First-principles data

Crystal; Space group; Case; Method; Remark; ⁶⁹Ga isotropic hyperfine coupling [MHz]; Axial hyperfine coupling constant b of ⁶⁹Ga (with A∥ = a + 2b) [MHz]
wurtzite gallium nitride; P63mc; gallium-site cadmium (Cd_Ga), charge 0, spin 1/2, about Cs symmetry, nucleus: Ga with 4 N at 1.92 to 1.96 Å, 5.17 Å from the atom with the most spin, mean of 2 alike; PBEsol on HSE06 geometries; the isotropic part lacks core polarization; -11.6; 2.56
beta-Ga2O3; C2/m; Ca on Ga's site next to Ti on Ga's site, charge +1, spin 1/2, on the Ga site with 6 O at a mean 2.00 Å and the Ga site with 6 O at a mean 2.00 Å, about C1 symmetry, nucleus: Ga with 6 O at 1.93 to 2.07 Å, 2.07 Å from the atom with the most spin; hybrid DFT (HSE06); the isotropic part lacks core polarization; -43.8; -0.56